Simulation summary

crystal	space group	method	result
ScCr6Si6	P6/mmm	r2SCAN	abs(C_Q) for Cr 17.9 MHz; highest nuclear quadrupole resonance frequency of chromium 9.14 MHz
AlMn₂O₇Sr₂Y	Ima2	r²SCAN+U	abs(C_Q) for Al 9.46 MHz; highest nuclear quadrupole resonance frequency of aluminum 2.84 MHz
Cl₆KTlZn	P312	r²SCAN+rVV10	abs(C_Q) for Cl 22.1 MHz; highest nuclear quadrupole resonance frequency of chlorine 12.4 MHz
PtCrO2	R-3m	r²SCAN+U	abs(C_Q) for O 3.96 MHz; highest nuclear quadrupole resonance frequency of oxygen 1.19 MHz
Br₄Cs₂Ti	I4/mmm	r²SCAN+U+rVV10	abs(C_Q) for Ti 22.9 MHz; highest nuclear quadrupole resonance frequency of titanium 4.66 MHz
KBi(CO3)2	C2/c	r2SCAN	abs(C_Q) for Bi 187 MHz; highest nuclear quadrupole resonance frequency of bismuth 29.9 MHz; electric field gradient (EFG) V_zz at carbon nuclei 3.81 ×10²¹ V/m²; quadrupole asymmetry parameter for carbon 0.36
ordered Rb₀.₅K₀.₅S	P6̄2m	r²SCAN+rVV10	abs(C_Q) for K 0.161 MHz; highest nuclear quadrupole resonance frequency of potassium 0.083 MHz
CrMnP₂Sr	I4̄m2	r2SCAN	abs(C_Q) for Cr 7.52 MHz; highest nuclear quadrupole resonance frequency of chromium 3.76 MHz; electric field gradient (EFG) V_zz at manganese nuclei 3.80 ×10²¹ V/m²; quadrupole asymmetry parameter for manganese 0.00; abs(C_Q) for Mn 30.3 MHz; highest nuclear quadrupole resonance frequency of manganese 9.09 MHz